Within MACE-MPA-0 (machine-learned potential), U4Te3O4 (I4/mmm) (+1.5% axial strain in the [001] direction) is found to have a volume of 20 Å³/atom.